Simulation summary

compound & symmetry & case & functional & remark & result \\
\hline
antipolar orthorhombic (Pbca) Hf$_{0.25}$Zr$_{0.75}$O$_{2}$ doped with 6.25 cat.% Sc, charge-compensated by oxygen vacancies on 1.56% of the O sites & - & zero stress, one Zr$_{23}$Hf$_{7}$Sc$_{2}$O$_{63}$ special quasirandom structure (SQS) & r2SCAN & not checked against measurements & total energy difference with respect to the polar Pca2_1 polymorph -8.6 meV per formula unit \\
bare bixbyite Y2O3(111) & - & recoil ejection of O from the surface, 1.94 nm² cell at 0 K, topmost O with 3 O-Y bonds to the surface, kick at 25° from the outward normal and a random open azimuth & RPBE on r2SCAN geometries & not checked against measurements & unrelaxed removal energy of neutral O (all atoms fixed) 9.03 eV \\
product complex (PC) for the ligand exchange Hf(CH$_{3}$)$_{3}$F(g) + Al(CH$_{3}$)$_{3}$(g) → Hf(CH$_{3}$)$_{4}$(g) + Al(CH$_{3}$)$_{2}$F(g) & - & singlet state & r2SCAN-D4//ωB97X-D3(BJ) & not checked against measurements & 298 K enthalpy referenced to the isolated reactants -79.7 kJ/mol \\
β-Si$_{3}$N$_{4}$(0001) surface with 6.0 NH$_{2}$/nm² and 6.0 NH/nm² & - & reaction N-H* + N-Ti(NMe2)3* → (N)2Ti(NMe2)2* + HNMe2 (later ligand exchange; following N-H* + Ti(NMe2)4 → N-Ti(NMe2)3* + HNMe2; the grafted Ti is bonded to one NH of the surface), 1.50 nm² supercell & r2SCAN+rVV10 & charges from the smooth valence density & atoms-in-molecules (Bader) charge on the reacting hydrogen in the activated complex 0.49 e; atoms-in-molecules (Bader) charge on the reacting titanium in the activated complex 2.08 e \\
bare Ni(111) surface & - & ordered monolayer of the phosphonic acid C11H25O3P (R-PO(OH)2 → RPO3H* + ½ H2, R = undecyl), Γ = 3.21 molecules nm⁻², 1/cell & r2SCAN+rVV10 on rev-vdW-DF2 geometries & this kind of calculation missed its lab check; such changes were mostly too negative & ΔWF upon coating -1.15 eV \\
a-Ga-Zn-O (cation ratio Ga:Zn = 2:1) & - & O atom (neighbours Ga at 1.89 Å (which has 4 O), Ga at 1.90 Å (4 O), Ga at 2.00 Å (5 O)), undefected host, quenched structure no. 7, broadening width 1 eV, energies corrected to reproduce the experimental peak in ZnO & r2SCAN with a full core hole & not checked against measurements; a learned potential made the glass & O K-edge absorption cross section at the 1st of 3 peaks 1.24 Mb; O K-edge absorption cross section at the 2nd of 3 peaks 1.40 Mb; peak absorption cross section σ$_{peak}$ at the oxygen K edge (3rd peak out of 3) 0.61 Mb \\
a-Ga$_{2}$O$_{3}$ & - & Ga atom (with a share of the trapped electrons; neighbours O at 1.88, 1.96 and 2.01 Å; nearest metal Ga at 2.50 Å; 3.27 Å from the defect) at interstitial H (charge -1; as a hydroxyl; nearest metals Ga at 2.4 Å, Ga at 2.4 Å, Ga at 2.5 Å, Ga at 3.0 Å and Ga at 3.2 Å) & r2SCAN & a learned potential made the glass; metals trap two of the electrons & number of s electrons gained within the atom's sphere on introducing the defect 0.19 \\
ordered GeSe$_{0.75}$S$_{0.25}$ & P-1, triclinic & Pd$_{Ge}$ center, ordered alloy, 2i site, 1 S + 2 Se nearest neighbours at a mean 2.53 Å, under the growth conditions most favourable to the defect, Δμ_Pd = -0.94 eV, Δμ_Ge = 0 eV & r2SCAN+rVV10 with HSE06 band edges & not checked against measurements & defect formation energy of the 0 charge state for E$_{F}$ at the valence band edge 1.63 eV; defect formation energy of the -1 charge state for E$_{F}$ at the valence band edge 2.19 eV; defect formation energy of the -2 charge state for E$_{F}$ at the valence band edge 2.87 eV; formation energy for E$_{F}$ in the middle of the band gap 1.42 eV \\
FeF3(01-12) at its fivefold site & - & reaction Fe(acac)3* → Fe vacancy + Fe(acac)3(g) at a top Fe atom (originally bonded to 5 F), 1.33 nm² cell & rev-vdW-DF2//r2SCAN+rVV10 & not checked against measurements; a state may be metastable; another spin state is close in energy; crowded by its periodic images & E$_{des}$(etch product) 2.16 eV \\
initially bare GaN(10-10), after adsorbing 2.0 Cl per nm² & - & 0.99 nm² cell & r2SCAN+rVV10 & from a provisional projection & mean ICOHP of the intact Ga–N back bonds before modification, for surface Ga bonded to 1 Cl of the added atoms -6.69 eV; average Ga-N back-bond ICOHP after surface modification (unbroken bonds, surface Ga with 1 added Cl) -5.61 eV \\
a-Ga-Zn-O (cation ratio Ga:Zn = 5:1) & - & O atom (bonded to 3 Ga; 3.52 Å from the defect) at an O vacancy holding one H (charge -1; as H on metal; the missing O was bonded to 2 Ga and 2 Zn; nearest metals Zn at 1.6 Å, Ga at 1.8 Å, Ga at 2.1 Å, Zn at 2.2 Å and Ga at 3.2 Å) & LAK on r2SCAN geometries & such values missed their lab check; a learned potential made the glass; metals trap two of the electrons & ¹⁷O quadrupolar coupling constant C_Q 5.29 MHz \\
H$_{2}$ on the Al/Ir-terminated (110) surface of IrAl at an initial Cl coverage of 7.8 atoms nm⁻² & - & surface cell area 1.02 nm² & r2SCAN+rVV10//rev-vdW-DF2 & the same calculation in rev-vdW-DF2 missed its lab check on clean surfaces; it may split as it lands & shift in adsorption energy vs. the clean surface (positive if weaker) 0.01 eV \\
the reaction Zr(CH3CH(CH2)CH3)I3* + H* → ZrI3* + CH3CH(CH3)CH3* on Al-terminated D023-ZrAl3(110) & - & - & r2SCAN+rVV10//rev-vdW-DF2 & this method puts whole depositions too far uphill & energy change of the surface reaction, each species adsorbed on its own 0.04 eV \\
m-ZrO$_{2}$ & - & V$_{O}$–Ca$_{Zr}$ complex, charge -1, spin 1/2, on the O site with 3 Zr at a mean 2.09 Å, about C1 symmetry, nucleus: Zr with 6 O at 2.05 to 2.27 Å, 3.48 Å from the atom with the most spin & PBEsol on HSE06 geometries & - & Voronoi atomic spin population ρ 0.239 electrons \\
aqueous cleavage of the Si-O bond of SiF-O at a corner of the prism Si6O9, on the edge between its two triangles, whose other corners bear H (a cluster model of SiO2) by F⁻ & - & plus 3 explicit H2O, etchant conc. 1 M, proceeding associatively & LC-ωPBE-D3(BJ)/SMD//B3LYP-D4 & this method missed its lab check & Gibbs energy ΔG of the post-reactive complex relative to the reactants at infinite separation (25 °C) 0.6 kJ/mol \\
gaseous NbPhCl4 & - & name: tetrachloro(phenyl)niobium & ωB97X-D3(BJ) & - & r(Nb-C) (center to ligand) 2.108 angstrom; distance from the Nb centre to the nearest ligand Cl atom 2.264 angstrom; longest Nb(center)–Cl(ligand) distance 2.305 angstrom; smallest C–Nb–Cl bond angle 85 deg; widest C–Nb–Cl angle 119 deg; minimum bond angle θ(Cl–Nb–Cl) 92 deg \\
amorphous In-Ga oxide (In:Ga = 3:1) & - & O atom (bonded to 4 In; 3.38 Å from the defect) at interstitial H (charge +1; as a hydroxyl; nearest metals In at 2.4 Å, In at 2.4 Å, In at 2.8 Å, In at 2.9 Å and In at 2.9 Å) & HSE06 on r2SCAN geometries & such values missed their lab check; a learned potential made the glass & ¹⁷O quadrupolar coupling constant C_Q -1.81 MHz \\
a-Ga-Zn-O (cation ratio Ga:Zn = 1:1) & - & O atom (bonded to 2 Ga and 1 Zn; 3.76 Å from the defect) at interstitial H (charge +1; as a hydroxyl; nearest metals Ga at 2.4 Å, Ga at 2.5 Å, Zn at 2.8 Å, Zn at 2.8 Å and Ga at 3.0 Å) & LAK on r2SCAN geometries & such values missed their lab check; a learned potential made the glass & ¹⁷O quadrupolar coupling constant C_Q 5.70 MHz \\
adsorbed Al monomer on ML 1T-SnS$_{2}$ & - & - & transition-state theory on PBEsol with r2SCAN+rVV10's prefactor & the same calculation in r2SCAN+rVV10 missed its lab check on barriers & single-path hopping rate in the most favourable direction at 25 °C 3.9e-08 s⁻¹; single-path hopping rate in the most favourable direction at 100 °C 0.00059 s⁻¹; single-path hopping rate in the most favourable direction at 250 °C 36 s⁻¹; single-path hopping rate in the most favourable direction at 400 °C 16000 s⁻¹ \\
reaction AlH$_{2}$* + CuCl* → AlH$_{2}$Cl* + Cu* on Al/Cu-terminated θ-CuAl$_{2}$(101) & - & - & harmonic transition-state theory on r2SCAN+rVV10//rev-vdW-DF2 & the same calculation in rev-vdW-DF2 missed its lab check on barriers & common logarithm of the rate constant of the forward reaction in s⁻¹ per site, at 200 °C and unit coverages 10.0; common logarithm of the rate constant of the forward reaction in s⁻¹ per site, at 300 °C and unit coverages 10.5; common logarithm of the rate constant of the forward reaction in s⁻¹ per site, at 400 °C and unit coverages 10.8; log10(k$_{rev}$/s⁻¹) at 300 °C, per site at unit coverages 9.3 \\
Si$_{0.5}$Ge$_{0.5}$(100) with coadsorbed OH (on every dimer Si) and H (on every dimer Ge) in an alternating-side pattern along the row & - & etch step (*Ge)2(*GeH)Si(OH) + HBr(g) → (*Ge)2SiBr(OH) + *GeH2 (HBr breaking the Si-Ge dimer bond), site: Si, initial bonds: O 1.66 Å, Ge 2.39 Å, Ge 2.39 Å, Ge 2.46 Å, bond broken: 2.46 Å, cell area: 1.22 nm² & HSE06-D3(BJ)//r2SCAN+rVV10 & its k-points omit Γ, so the gap may be too wide; one random arrangement of the alloy & calculated thin-slab bandgap (before the etch step, surface states included) 1.89 eV; highest occupied orbital energy of the initial slab on the absolute vacuum scale -4.98 eV; slab LUMO energy vs. vacuum before the reaction step -3.10 eV; calculated post-step slab gap (thin slab, incl. surface states, free of gaseous products) 1.92 eV; top of the slab's occupied states relative to vacuum at the end of the step, with any evolved gas removed -5.18 eV; position of the slab's lowest empty electronic level after the step and loss of any gaseous product (vacuum level set to zero) -3.26 eV \\
α-cristobalite SiO2(101) with 4.9 single silanols per nm² & - & C atom (in C10H10LaO3; bonded to H, O and 2 C; one of 2 alike) of the adsorbed product of the step O-La(C5H5)2* + O3 → O-La(C5H5)(C5H5O3)* (earlier: LaCp3 binds at O-H and loses Cp as CpH), coverage 0.61 per nm² & r2SCAN ΔSCF on r2SCAN+rVV10 geometries & not checked against measurements; the product may have lower forms; less sure, as electrons probably drifted into a level that the hole pulls down & core-level C 1s binding-energy shift (relative to C bonded to H, 2 C and La in gaseous LaCp3) 1.69 eV; final-state (screening) part of the C 1s shift (relative to C bonded to H, 2 C and La in gaseous LaCp3) -0.21 eV \\
HfO2 & Pca21 & La on Hf's site next to Ta on Hf's site, charge -3, spin 1/2, about C1 symmetry, nucleus: Ta with 6 O at 2.00 to 2.39 Å and 1 Hf at 2.93 Å, part of the defect and with the most spin & DD-PBE0 on HSE06 geometries & transition-metal guests' couplings missed their lab check; much of the isotropic part may be the PAW potential's error; the PAW potential made test molecules' isotropic parts too large; the electron may be partly the host's own; the orbital term is left out, and may be large; the isotropic part lacks core polarization & Fermi contact term of the ¹⁸¹Ta hyperfine coupling -263 MHz \\
reactant complex of the gas-phase ligand exchange NbH3Cp2 + AlH3 → NbH4Cp + AlH2Cp & - & singlet state & r2SCAN-D4//ωB97X-D3(BJ) & not checked against measurements & 298 K enthalpy referenced to the isolated reactants -91.0 kJ/mol \\
amorphous mixed oxide of indium, gallium and zinc in the atomic proportions 3:2:1 & - & O atom (bonded to 1 In, 1 Ga and 1 Zn; 2.75 Å from the defect) at an O vacancy holding one H (charge +1; as H on metal; the missing O was bonded to 2 In, 1 Ga and 1 Zn; nearest metals In at 2.0 Å, In at 2.1 Å, Ga at 2.7 Å, Zn at 2.9 Å and Zn at 3.0 Å) & r2SCAN & such values missed their lab check; a learned potential made the glass & ¹⁷O quadrupolar coupling constant C_Q 4.59 MHz; electric-field-gradient (EFG) asymmetry η 0.10 \\
cubic Dy2O3 & - & Au on Dy's site, on the 24d site with 6 O neighbours at a mean 2.28 Å & DD-RSH-CAM & this charge state isn't settled & Au–O nearest-neighbour bond length for charge +3 1.98 angstrom; distance of the Au atom from the lattice site, charge +3 0.80 angstrom; Au–O nearest-neighbour bond length for charge +1 1.97 angstrom; distance of the Au atom from the lattice site, charge +1 0.19 angstrom; Au–O nearest-neighbour bond length for charge 0 1.97 angstrom; distance of the Au atom from the lattice site, charge 0 0.22 angstrom \\
Ge-doped GaP (F-43m, 6.25% of P sites substituted, 1.5×10²¹ cm⁻³) & - & without spin-orbit coupling, periodic arrangement of neutral dopant atoms, undoped bulk r2SCAN cell dimensions & TASK on r2SCAN geometries & not checked against measurements & unfolded spectral weight at the Fermi wave vector k$_{F}$ 64 %; fraction of the band's weight on germanium at the Fermi surface 16 %; host band weight on the substitution site before doping (at the Fermi surface) 4.6 % \\
ferroelectric o-phase (Pca21) ZrO$_{2}$ (001) layer between two grounded Pt (110) contacts & - & 8 cation planes thick, fcc Pt strained to fit the film, abrupt single-domain model, polarization counted from cubic fluorite, polarized from bottom to top, with one O moved from the film's outermost layer into the electrode at the bottom interface, one per 80 Å², neutral cell, planes counted from the interface that the polarization points away from & r2SCAN+rVV10 & not checked against measurements; the electrode is strained by up to 5.3%; an electrode reconstructed; the defect may be spread over several sites & shift of the local bands in cation layer 1 caused by the defect, measured from the Fermi energy -0.02 eV; shift of the local bands in cation layer 2 caused by the defect, measured from the Fermi energy -0.05 eV; shift of the local bands in cation layer 3 caused by the defect, measured from the Fermi energy -0.05 eV; shift of the local bands in cation layer 4 caused by the defect, measured from the Fermi energy -0.04 eV; shift of the local bands in cation layer 5 caused by the defect, measured from the Fermi energy -0.04 eV; shift of the local bands in cation layer 6 caused by the defect, measured from the Fermi energy -0.03 eV \\
otherwise hydrogen-covered diamond (110) surface & - & reaction SiH3* → SiH2* + H* (decomposition of an adsorbed fragment; the group's H moves to a surface C atom that is bonded to its site) at two bonded surface atoms (C-SiH3 and bare C), 1.07 nm² supercell & transition-state theory on HSE06-D3(BJ)//r2SCAN+rVV10 & r2SCAN+rVV10 missed its lab check on barriers; the reference surface relaxed to a lower form & log10 of the first-order rate constant for barrier crossing in 1/s at 700 °C 8.1; log10 of the first-order rate constant for barrier crossing in 1/s at 900 °C 9.0; log10 of the first-order rate constant for barrier crossing in 1/s at 1100 °C 9.6 \\
ordered Hf$_{0.5}$Zr$_{0.5}$O$_{2}$ & P2$_{1}$, monoclinic & Cd$_{Hf}$ center, ordered phase of the alloy & DD-RSH-CAM & a further charge may be stable & highest stable defect charge state 0.00 e; lowest stable charge state -2 e \\
reaction IrCp(CO)2* → IrCp(CO)* + CO* on Ir(111) & - & - & harmonic transition-state theory on rev-vdW-DF2 & this method missed its lab check on barriers; an adsorbate's ring lies on the surface, and has nearly left its metal & base-10 logarithm of the forward reaction rate constant in s⁻¹ at 200 °C 9.5; base-10 logarithm of the forward reaction rate constant in s⁻¹ at 300 °C 10.2; base-10 logarithm of the forward reaction rate constant in s⁻¹ at 400 °C 10.7 \\
near-interface N_O in an a-HfO$_{2}$/a-InGaZn$_{4}$O$_{7}$ stack & - & a-HfO$_{2}$ side, 5.5 Å from interface 2, site with 4 Hf nearest neighbors & HISS & one site in one model; includes a wider rearrangement of the stack; not converged with the cell's size; the same calculation in HSE06 missed its lab check & effective correlation energy U for defect charge q = +4 0.38 eV; effective correlation energy U for defect charge q = +3 -0.20 eV; effective correlation energy U for defect charge q = +2 0.13 eV; effective correlation energy U for defect charge q = +1 0.19 eV; effective correlation energy U for defect charge q = 0 -1.07 eV \\